Computed values

crystal	space group	theory	remark	excess enthalpy over a mechanical mixture of Fm-3m ZrN and Fm-3m ZrAs [meV per atom]
Zr4As3N	Pm-3m	DFT-PBEsol	doubtful: the cell and its end members may not have kept one structure	375.8